Simulation summary

triclinic BiSbP2S2 (P1) / r2SCAN+rVV10 / volume: 26.8 Å3/atom
paraelectric SnPS3 / DD-RSH-CAM / theoretical largest gap near E_F: 2.615 eV / theoretical ε(lowest unoccupied) − ε(highest occupied): 2.615 eV
YRe4Si2 (P42/mnm), Ga substituting for Si, 1 in 8 / rev-vdW-DF2 (remark: doubtful: it includes the strain energy of another functional's geometry) / substitution energy E_sub: 1.13 eV
CuZn2Al (Pmmn), (100) surface, 8.6 Å film / r2SCAN+rVV10 / vacuum work function: 4.53 eV
hexagonal Au3Ag2In (P-6m2), (11-20) facet, 8.9 Å film / HSE06 (remark: doubtful: it includes the strain energy of another functional's geometry) / surface energy per unit area: 0.68 J m⁻²
tetragonal Mg4RhNi (P4/mmm), (110) facet, 11.0 Å film / r2SCAN / mean nearest-neighbour distance: 2.602 Å / slab thickness between the outermost nuclei: 9.046 Å / shortest interatomic distance: 2.465 Å
CdHg2S3 (Cm), neutral Hg-on-S antisite (next to 1 Cd and 3 Hg), 30-atom cell, from the pure elements / MACE-MPA-0 (machine-learned potential) / ΔE_f: 1.59 eV
cubic Zr12Ag2ZnGa (Fm-3) / PET-MAD-S 1.6 (machine-learned potential) / K_0: 93 GPa
rhombohedral In3Se4 (R-3m), Er-for-In substitution (6-fold site), 1 in 12 / rVV10 (remark: doubtful) / density of states within about 0.4 eV of the Fermi energy: 0.368 states/eV per atom
monoclinic TiGa2F8 (C2/m) / HSE06 / theoretical E_g (direct): 3.450 eV
Mn4Co3CuZn8 (Fmmm) / PBEsol / density of states within about 0.4 eV of the Fermi energy: 0.634 states/eV per atom / spin polarization around the Fermi energy: -46.40 % / largest local magnetic moment (spin contribution): 2.985 μ_B
cubic magnesium peroxide (Pa-3), Ru-for-Mg substitution, 1 in 8 / BEEF-vdW / substitution energy E_sub: 4.39 eV
monoclinic Hf2RuAu6 (C2/m), (001) facet, 12.4 Å film / r2SCAN+SOC (remark: doubtful: it includes the strain energy of another functional's geometry) / surface energy per unit area: 1.54 J m⁻²
monoclinic Ga6N5Sb (Pm), neutral Ga vacancy (site 3 of 6), 24-atom cell / r2SCAN+SOC / density of states within about 0.4 eV of the Fermi energy: 0.108 states/eV per atom
Ba2Mg4In3Ga (P-4m2), neutral Mg vacancy (site 2 of 3), 30-atom cell, from the pure elements / PET-OMAD-S (machine-learned potential) / ΔE_f: 1.17 eV
Sc2FePd (P4/mmm) / SCAN / density of states within about 0.4 eV of the Fermi energy: 0.303 states/eV per atom
cubic potassium hexachloromanganate(II) (Im-3m), neutral Cl vacancy, 44-atom cell / PBEsol / total magnetization of the cell: 19 μ_B / largest local magnetic moment (spin contribution): 4.432 μ_B
orthorhombic Sc3SeS2 (Immm), (100) facet, 7.4 Å film / PBEsol / vacuum work function: 3.25 eV
hexagonal V4C2PS (P-6m2), neutral S vacancy, 32-atom cell / LDA / density of states within about 0.4 eV of the Fermi energy: 0.583 states/eV per atom
hexagonal ordered ScSe0.25S0.75 (P6_3/mmc), neutral Sc vacancy (next to 3 S and 3 Se), 48-atom cell / r2SCAN / mean outward NN displacement Δr around the defect: -0.002 Å / max. displacement of host atoms: 0.094 Å
orthorhombic IrGaGe2 (Cmcm) / vdW-DF3-opt2 / density of states within about 0.2 eV of the Fermi energy: 0.218 states/eV per atom
rhombohedral Ba2Pd6SiAs (R-3m), neutral Pd vacancy, 30-atom cell, from the pure elements / HSE06 (remark: doubtful: it includes the strain energy of another functional's geometry) / ΔE_f: 1.14 eV
orthorhombic cadmium selenide (Pmmn), (100) facet, 6.5 Å film / r2SCAN / valence band maximum below the vacuum level: 6.05 eV [experimental value: CdSe (wurtzite, P63mc): ionisation energy = 6.5 eV]
tetragonal Sc5GeS4 (I4/m), (110) facet, 11.7 Å film / LDA (remark: doubtful: it includes the strain energy of another functional's geometry) / surface energy per unit area: 1.09 J m⁻²